Computed values

| crystal | case | theory | remark | overall free-energy barrier ΔG‡ (25 °C, largest climb from the reactants or any earlier minimum) [kJ/mol] |
|---|---|---|---|---|
| HF2⁻-mediated Sn–O bond scission in the SnO2 model cluster SnF3-OSn(OH)3 in water | pathway other than the lowest located, new ligand first coordinates at the metal center, 3 additional waters treated explicitly, 1 molar etchant | PBE0-D3(BJ)/SMD//B3LYP-D4 | this method missed its lab check; the metal has fewer neighbors than in many solids, so may react far more easily than its film; the metal may hold too few waters; ωB97M-V's barriers on metals are below measured ones; forms with a further bridge, which can be much lower, were left out | 86.6 |